Simulation summary

Q: What does TASK on r²SCAN geometries give for Zn2SnO4 (P4122) with 25% Ta substitution for Sn (3.1×10²¹ cm⁻³) (periodic array of neutral dopants, at the undoped r2SCAN lattice, no spin-orbit coupling) (remark: not checked against measurements; dopant states pin the Fermi level, so the carrier count is an estimate)?
A: The mean energy of the second-lowest Ta d level in the conduction band above the valence band edge is 5.12 eV, the bottom of the second Ta d level from the bottom in the conduction band, referenced to the valence band maximum is 4.65 eV, the maximum energy of the second-lowest Ta d level within the conduction band above the VBM is 5.66 eV, the electron filling of the second-lowest Ta d-derived level in the conduction band is 0.0 % and the Ta-projected weight of the second-lowest Ta d level within the conduction band is 66 %.

Q: What does TASK on r²SCAN geometries give for InGaZnO4 (R3m) with Ta on 4% of the Ga sites (4.9×10²⁰ cm⁻³) (crystal with Ga and Zn in separate layers, periodic array of neutral dopants, at the undoped r2SCAN lattice, no spin-orbit coupling) (remark: not checked against measurements)?
A: The mean energy of the second-lowest Ta d level in the conduction band above the valence band edge is 4.86 eV, the bottom of the second Ta d level from the bottom in the conduction band, referenced to the valence band maximum is 4.73 eV, the maximum energy of the second-lowest Ta d level within the conduction band above the VBM is 4.96 eV, the electron filling of the second-lowest Ta d-derived level in the conduction band is 0.0 % and the Ta-projected weight of the second-lowest Ta d level within the conduction band is 48 %.